NbPd5Zn (P4/mmm), neutral antisite Pd on the Zn sublattice, calculated in a cell of 28 atoms
functional: r2SCAN meta-GGA
mean outward displacement of first-shell atoms from the defect site: 0.048 angstrom
maximum change in position of a host atom: 0.050 angstrom

ZrIn6 (Fm-3m), neutral H in an interstitial position, calculated in a cell of 28 atoms
functional: r2SCAN meta-GGA
D(E) averaged from about 0.4 eV below to about 0.4 eV above E_F: 0.498 states/eV per atom

Pd3PtSn8 (Pm-3m)
functional: DFT (PBEsol)
frequency of the highest optical mode at Γ in the computed cell: 169.7 1/cm
mixing enthalpy with respect to Fm-3m PtSn2 and Fm-3m PdSn2: 2.735 meV per atom

YSc8 (I4/mmm)
functional: r2SCAN meta-GGA
enthalpy of formation: 0.07 eV/atom